{"formula": "LaMgGeF", "sg": "P4/nmm", "xc": "r2SCAN shifted to the HSE06 gap", "static refractive index n(0)": 3.86, "electronic contribution to the dielectric constant": 14.9, "index of refraction at 589 nm": 3.68, "long-wavelength refractive-index anisotropy": 0.546, "birefringence at 589 nm": 2.045, "photon energy at which the direct absorption coefficient reaches 1 μm⁻¹ [eV]": 0.58}
{"formula": "Y2Si4CN6", "sg": "P21/c", "xc": "r2SCAN shifted to the HSE06 gap", "static refractive index n(0)": 2.22, "electronic contribution to the dielectric constant": 4.91, "index of refraction at 589 nm": 2.27, "long-wavelength refractive-index anisotropy": 0.025, "birefringence at 589 nm": 0.026, "Abbe number": 31}
{"formula": "Ac2FePuO8", "sg": "P-1", "xc": "r2SCAN+U shifted to the HSE06 gap", "static refractive index n(0)": 2.23, "electronic contribution to the dielectric constant": 4.97, "index of refraction at 589 nm": 2.38, "long-wavelength refractive-index anisotropy": 0.289, "birefringence at 589 nm": 0.350, "photon energy at which the direct absorption coefficient reaches 1 μm⁻¹ [eV]": 2.67}
{"formula": "triclinic Mo₅Ag₄O₁₇", "sg": "P1̄, triclinic", "xc": "r2SCAN shifted to the HSE06 gap", "static refractive index n(0)": 2.32, "electronic contribution to the dielectric constant": 5.38, "index of refraction at 589 nm": 2.46, "long-wavelength refractive-index anisotropy": 0.121, "birefringence at 589 nm": 0.138, "Abbe number": 11}
{"formula": "monoclinic C₆H₆BClO₂", "sg": "P2₁/c, monoclinic", "xc": "r2SCAN+rVV10 shifted to the HSE06 gap", "static refractive index n(0)": 1.73, "electronic contribution to the dielectric constant": 2.99, "index of refraction at 589 nm": 1.77, "long-wavelength refractive-index anisotropy": 0.312, "birefringence at 589 nm": 0.353, "Abbe number": 22}
{"formula": "triclinic C₁₁H₁₄ClN₃O₃S", "sg": "P1̄, triclinic", "xc": "r2SCAN+rVV10 shifted to the HSE06 gap", "static refractive index n(0)": 1.90, "electronic contribution to the dielectric constant": 3.61, "index of refraction at 589 nm": 2.04, "long-wavelength refractive-index anisotropy": 0.622, "birefringence at 589 nm": 0.869, "photon energy at which the direct absorption coefficient reaches 1 μm⁻¹ [eV]": 2.75}
{"formula": "trigonal PuRhInO₆", "sg": "P3̄1c, trigonal", "xc": "r2SCAN shifted to the HSE06 gap", "static refractive index n(0)": 2.68, "electronic contribution to the dielectric constant": 7.19, "index of refraction at 589 nm": 3.07, "long-wavelength refractive-index anisotropy": 0.538, "birefringence at 589 nm": 0.786, "photon energy at which the direct absorption coefficient reaches 1 μm⁻¹ [eV]": 1.85}
{"formula": "orthorhombic MgCu₂O₄", "sg": "Cmcm, orthorhombic", "xc": "r2SCAN shifted to the HSE06 gap", "static refractive index n(0)": 3.36, "electronic contribution to the dielectric constant": 11.3, "index of refraction at 589 nm": 5.54, "long-wavelength refractive-index anisotropy": 0.322, "birefringence at 589 nm": 1.813, "photon energy at which the direct absorption coefficient reaches 1 μm⁻¹ [eV]": 1.96}
{"formula": "monoclinic VAgCl₅", "sg": "C2/c, monoclinic", "xc": "r2SCAN+U+rVV10 shifted to the HSE06 gap", "static refractive index n(0)": 1.96, "electronic contribution to the dielectric constant": 3.85, "index of refraction at 589 nm": 2.10, "long-wavelength refractive-index anisotropy": 0.027, "birefringence at 589 nm": 0.155, "photon energy at which the direct absorption coefficient reaches 1 μm⁻¹ [eV]": 1.68}
{"formula": "tetragonal SrBaOTe", "sg": "P4/nmm, tetragonal", "xc": "r2SCAN+rVV10 shifted to the HSE06 gap", "static refractive index n(0)": 2.21, "electronic contribution to the dielectric constant": 4.88, "index of refraction at 589 nm": 2.35, "long-wavelength refractive-index anisotropy": 0.074, "birefringence at 589 nm": 0.125, "photon energy at which the direct absorption coefficient reaches 1 μm⁻¹ [eV]": 2.65}
{"formula": "rhombohedral TlKB₂Br₈", "sg": "R3̄, rhombohedral", "xc": "r2SCAN shifted to the HSE06 gap + SOC", "static refractive index n(0)": 1.87, "electronic contribution to the dielectric constant": 3.49, "index of refraction at 589 nm": 1.91, "long-wavelength refractive-index anisotropy": 0.005, "birefringence at 589 nm": 0.007, "Abbe number": 29}
{"formula": "tetragonal Au₂Ca₅N₄", "sg": "P4/ncc, tetragonal", "xc": "r2SCAN shifted to the HSE06 gap", "static refractive index n(0)": 2.58, "electronic contribution to the dielectric constant": 6.68, "index of refraction at 589 nm": 2.78, "long-wavelength refractive-index anisotropy": 0.336, "birefringence at 589 nm": 0.718, "photon energy at which the direct absorption coefficient reaches 1 μm⁻¹ [eV]": 1.17}
{"formula": "trigonal Tl₆SeS₂", "sg": "P31m, trigonal", "xc": "r2SCAN+rVV10 shifted to the HSE06 gap", "static refractive index n(0)": 3.51, "electronic contribution to the dielectric constant": 12.3, "index of refraction at 589 nm": 4.58, "long-wavelength refractive-index anisotropy": 0.128, "birefringence at 589 nm": 0.751, "photon energy at which the direct absorption coefficient reaches 1 μm⁻¹ [eV]": 1.59}
{"formula": "monoclinic TaGaBr₆", "sg": "C2/m, monoclinic", "xc": "r2SCAN+rVV10 shifted to the HSE06 gap", "static refractive index n(0)": 2.69, "electronic contribution to the dielectric constant": 7.23, "long-wavelength refractive-index anisotropy": 1.138, "birefringence at 589 nm": 1.671, "photon energy at which the direct absorption coefficient reaches 1 μm⁻¹ [eV]": 1.28, "calculated absorption onset energy minus bandgap [eV]": 0.06}
{"formula": "Na3AsO3S", "sg": "R3c", "xc": "r2SCAN shifted to the HSE06 gap", "static refractive index n(0)": 1.73, "electronic contribution to the dielectric constant": 2.99, "index of refraction at 589 nm": 1.76, "long-wavelength refractive-index anisotropy": 0.112, "birefringence at 589 nm": 0.127, "Abbe number": 33}
{"formula": "vacancy-ordered double perovskite HfRb₂Cl₆", "sg": "Fm3̄m, cubic", "xc": "r2SCAN+rVV10 shifted to the HSE06 gap", "static refractive index n(0)": 1.76, "electronic contribution to the dielectric constant": 3.09, "index of refraction at 589 nm": 1.79, "Abbe number": 35, "photon energy at which the direct absorption coefficient reaches 1 μm⁻¹ [eV]": 5.56, "calculated absorption onset energy minus bandgap [eV]": 0.15}
{"formula": "tetragonal OsBaK₂O₄", "sg": "I4̄m2, tetragonal", "xc": "r2SCAN shifted to the HSE06 gap", "static refractive index n(0)": 2.00, "electronic contribution to the dielectric constant": 4.00, "index of refraction at 589 nm": 2.10, "long-wavelength refractive-index anisotropy": 0.221, "birefringence at 589 nm": 0.217, "photon energy at which the direct absorption coefficient reaches 1 μm⁻¹ [eV]": 1.98}
{"formula": "monoclinic Ca₂B₂O₅", "sg": "P2₁/c, monoclinic", "xc": "r2SCAN shifted to the HSE06 gap", "static refractive index n(0)": 1.64, "electronic contribution to the dielectric constant": 2.70, "index of refraction at 589 nm": 1.66, "long-wavelength refractive-index anisotropy": 0.057, "birefringence at 589 nm": 0.060, "Abbe number": 66}
{"formula": "triclinic C₁₁H₁₃CuN₅O₄", "sg": "P1̄, triclinic", "xc": "r2SCAN+rVV10 shifted to the HSE06 gap", "static refractive index n(0)": 1.72, "electronic contribution to the dielectric constant": 2.94, "index of refraction at 589 nm": 1.75, "long-wavelength refractive-index anisotropy": 0.247, "birefringence at 589 nm": 0.267, "Abbe number": 27}
{"formula": "cubic AlIrHfMg", "sg": "F4̄3m, cubic", "xc": "r2SCAN shifted to the HSE06 gap", "static refractive index n(0)": 3.96, "electronic contribution to the dielectric constant": 15.7, "index of refraction at 589 nm": 5.09, "photon energy at which the direct absorption coefficient reaches 1 μm⁻¹ [eV]": 2.06, "calculated absorption onset energy minus bandgap [eV]": 0.54, "photon energy at which the direct absorption coefficient reaches 10 μm⁻¹ [eV]": 2.33}
{"formula": "rhombohedral GaCd₃BiO₆", "sg": "R3m, rhombohedral", "xc": "r2SCAN shifted to the HSE06 gap", "static refractive index n(0)": 2.15, "electronic contribution to the dielectric constant": 4.61, "index of refraction at 589 nm": 2.30, "long-wavelength refractive-index anisotropy": 0.037, "birefringence at 589 nm": 0.064, "photon energy at which the direct absorption coefficient reaches 1 μm⁻¹ [eV]": 2.42}
{"formula": "monoclinic FeCaTlCl₅", "sg": "C2/c, monoclinic", "xc": "r2SCAN+U+rVV10 shifted to the HSE06 gap", "static refractive index n(0)": 1.77, "electronic contribution to the dielectric constant": 3.14, "index of refraction at 589 nm": 1.81, "long-wavelength refractive-index anisotropy": 0.037, "birefringence at 589 nm": 0.040, "Abbe number": 32}
{"formula": "Ba2Sr2BiSbO", "sg": "I4mm", "xc": "r2SCAN shifted to the HSE06 gap + SOC", "static refractive index n(0)": 2.91, "electronic contribution to the dielectric constant": 8.47, "index of refraction at 589 nm": 3.40, "long-wavelength refractive-index anisotropy": 0.243, "birefringence at 589 nm": 0.163, "photon energy at which the direct absorption coefficient reaches 1 μm⁻¹ [eV]": 0.68}
{"formula": "orthorhombic InCuBi₂Se₅", "sg": "Cmc2₁, orthorhombic", "xc": "r2SCAN+rVV10 shifted to the HSE06 gap", "static refractive index n(0)": 3.71, "electronic contribution to the dielectric constant": 13.8, "index of refraction at 589 nm": 4.77, "long-wavelength refractive-index anisotropy": 0.206, "birefringence at 589 nm": 0.332, "photon energy at which the direct absorption coefficient reaches 1 μm⁻¹ [eV]": 1.37}